Computed values

Experiment gives F2NP (monoclinic, P21/c) a density of 2.239 g/cm³ (293 K).
Task: estimate the rev-vdW-DF2 result for F2NP (space group No. 36).
Answer: theoretical density 2.46 g/cc and energy relative to competing phases -79 meV atom⁻¹

When Sr3AlAs3 (orthorhombic) is measured, the density is 4.29 g/cm³ (200 K, from X-ray cell).
Task: estimate the DFT (r2SCAN) result for Sr3AlAs3 (space group Cmce).
Answer: theoretical density 4.24 g/cc, energy relative to competing phases -42 meV atom⁻¹ and cohesive energy (E_coh) 3.79 eV per atom

In experiments on CdO4S (Pmn21), the density is 4.7 g/cm³ (288 K).
Task: estimate the DFT (r2SCAN) result for alpha-CdO4S (space group No. 31).
Answer: theoretical density 4.71 g/cc, energy relative to competing phases -91 meV atom⁻¹ and cohesive energy (E_coh) 4.07 eV per atom

Task: estimate the DFT (r2SCAN) result for NiScSn (space group No. 189).
Answer: theoretical density 7.02 g/cc, energy relative to competing phases -2 meV atom⁻¹, cohesive energy (E_coh) 4.63 eV per atom and Fermi-level density of states 0.29 per eV per atom

Q: What does DFT (r2SCAN) give for NiP3W2 (space group No. 12)?
A: The theoretical density is 10.26 g/cc, the energy relative to competing phases is 45 meV atom⁻¹, the cohesive energy (E_coh) is 5.56 eV per atom and the Fermi-level density of states is 0.37 per eV per atom.

Task: estimate the DFT (r2SCAN) result for Ag3O4Y (space group No. 223).
Answer: theoretical density 7.25 g/cc, energy relative to competing phases 203 meV atom⁻¹, cohesive energy (E_coh) 4.14 eV per atom and Fermi-level density of states 0.38 per eV per atom

Q: What does DFT (r2SCAN) give for Sc6Ni2N (space group P21/c)?
A: The theoretical density is 4.12 g/cc, the energy relative to competing phases is 21 meV atom⁻¹, the cohesive energy (E_coh) is 4.95 eV per atom and the Fermi-level density of states is 1.06 per eV per atom.

Task: estimate the r2SCANh result for CdMg30O32Zn (space group No. 123).
Answer: theoretical density 3.93 g/cc and energy relative to competing phases 17 meV atom⁻¹

Q: What does r2SCAN+U give for α-MnO3Sr (space group No. 194)?
A: The theoretical density is 5.42 g/cc and the energy relative to competing phases is -30 meV atom⁻¹.

Task: estimate the DFT (r2SCAN) result for Li3Nb4O12 (space group P1).
Answer: theoretical density 4.51 g/cc, energy relative to competing phases 87 meV atom⁻¹ and cohesive energy (E_coh) 6.06 eV per atom

As measured, CaGe4O9 (hexagonal) has a density of 4.61 g/cm³.
Q: What does DFT (r2SCAN) give for CaGe4O9 (space group No. 5)?
A: The theoretical density is 4.63 g/cc, the energy relative to competing phases is 35 meV atom⁻¹ and the cohesive energy (E_coh) is 5.10 eV per atom.

Task: estimate the r2SCAN+rVV10 result for SrMgIn2 (space group P21/m) (no spin).
Answer: theoretical density 5.06 g/cc, cohesive energy (E_coh) 2.67 eV per atom and Fermi-level density of states 0.376 per eV per atom